DFT results

| Compound | Symmetry | Case | Functional | Remark | Result | experiment |
|---|---|---|---|---|---|---|
| rutile TiO2 | P42/mnm | +1.8% shear strain between [110] and [001] | DFT (LDA) | - | mean clamped-ion dielectric constant 8.101; isotropically averaged refractive index n(λ → ∞) 2.846 | unstrained TiO2 (rutile, P42/mnm): electronic permittivity 7.33 (low temperature), refractive index 2.72 |
| K2ZnGeO4 | I-4, tetragonal | - | vdW-DF-C09 | - | hole effective mass mh* harmonically averaged over directions 2.288 m_e | - |
| CoZrF6 (cobalt hexafluorozirconate) | R-3, rhombohedral | pressurized to 3 GPa | DFT-PBEsol | - | max. atomic spin moment ms 2.620 Bohr magnetons | - |
| YScV2O8 | I-4, tetragonal | ε_biax = +1.5% in the (001) plane, all other strains zero | PET-MAD-S 1.6 (machine-learned potential) | - | strain energy 5.905 meV per atom; average in-plane normal stress (+ tensile, − compressive) 5.449 GPa | - |
| TaNi2Si2 | I4/mmm, tetragonal | lattice fixed to that of HfNi2Si2 | DFT-r2SCAN | - | phonon-induced electrical resistivity parallel to the basal plane at 300 K 32.29 μΩ-cm; phonon-limited resistivity along the c axis at 300 K 23.44 μΩ-cm; λ 0.335; 300 K electron mean free path 5.585 nm | - |
| BiSbV2O8 | P2, monoclinic | (100) biaxial strain, ε = +3% | PET-OMat-S (machine-learned potential) | - | cell volume per atom 19.1 Å³ per atom | - |
| ordered Sn0.125Ge0.125Si0.75 | Cm, monoclinic | - | DFT-r2SCAN | - | cell volume per atom 22.1 Å³ per atom | - |
| Ge2STe | R3m | at 6 GPa | r2SCAN+rVV10 | - | ΔV/V -10.88 % | - |
| ZnFeSb | P4/nmm, tetragonal | - | DFT-r2SCAN | doubtful: a missing or small moment may come from starting with too little spin, or none; without LO-TO splitting | highest-frequency Γ mode without LO–TO splitting 266 cm⁻¹ | - |
| ordered Mg0.5Zn0.5Te | I-42d, tetragonal | (110) biaxial strain, ε = -1% | SG4 | - | cell volume per atom 30.2 Å³ per atom | - |
| Hg2MgTe3 | Imm2, orthorhombic | - | DFT-r2SCAN | - | cell volume per atom 34.9 Å³ per atom | - |
| Fr2NbSeCl5 | I4mm, tetragonal | -3% axial strain in the [001] direction | r2SCAN+SOC | - | cell volume per atom 33.2 Å³ per atom | - |
| CaZrO3 | R-3c | - | GW (G₀W₀@HSE06) | - | calculated band gap 6.12 eV | - |
| Ti3N4 (titanium(IV) nitride) | C2/m, monoclinic | - | DFT-r2SCAN | - | calculated minimum vertical band gap 0.681 eV | - |
| AgLaZnIn2 | I-4m2, tetragonal | - | DFT-HSE06 | - | calculated band gap 0.00 eV | - |
| BaNaN | I4mm | - | DFT-PBEsol | doubtful: the gap is so narrow that the bands may be inverted | me* 0.17 m_e | - |